Compound, System, Method, Remark, Result
"thermal ALD of TiSi2 on Si-terminated C49-TiSi2(021) (axes a < c < b) from TiCpCl3, then SiH3N(CH3)2", "doses: 10 Pa for 2 s then 100 Pa for 10 s, with 5 s purges", a mean-field microkinetic model on r2SCAN+rVV10//rev-vdW-DF2 (worse than guessing on published processes), "this model missed its lab check; the model has no sink for the precursor's carbon, so any that stays limits growth; no growth of TiSi2, with solid SiC favoured; that may be false, as this functional puts deposition too far uphill", net growth per cycle of silicon at a deposition temperature of 100 °C 0.00 atoms/nm²; net growth per cycle of titanium at a deposition temperature of 100 °C 0.00 atoms/nm²; net growth per cycle of silicon at a deposition temperature of 400 °C 0.00 atoms/nm²; net growth per cycle of titanium at a deposition temperature of 400 °C 0.00 atoms/nm²
"Ti5Si3-on-Ti5Si3(0001) thermal ALD (Si/Ti-terminated starting surface, Ti(C6H6)2 pulse, then SiCl4 pulse, then H2 pulse)", "doses: 10 Pa for 2 s then 100 Pa for 10 s then 100 Pa for 10 s, with 5 s purges", a mean-field microkinetic model on rev-vdW-DF2 (worse than guessing on published processes), "this model missed its lab check; growth from the precursor alone may be false; the model has no sink for the precursor's carbon, so any that stays limits growth; some by-products' volatility is assumed; etching; that may be false, as this functional puts deposition too far uphill", net growth per cycle of silicon at a deposition temperature of 300 °C -0.57 atoms/nm²; net growth per cycle of titanium at a deposition temperature of 300 °C -0.95 atoms/nm²